Calculated properties

Compound & Case & Method & Remark & Electron-impact ionization rate coefficient (Maxwellian electrons, kT = 2 eV) [m³/s] & Electron-impact ionization rate coefficient (Maxwellian electrons, kT = 3 eV) [m³/s] & Electron-impact ionization rate coefficient (Maxwellian electrons, kT = 5 eV) [m³/s] & Electron-impact ionization rate coefficient (Maxwellian electrons, kT = 10 eV) [m³/s] \\
\hline
gaseous TiCp(OH) & name: (cyclopentadienyl)(hydroxo)titanium & binary-encounter-Bethe (BEB) theory on G0W0 levels//ωB97X-D3(BJ) & not checked against measurements & 1.2e-15 & 6.6e-15 & 3.3e-14 & 1.4e-13 \\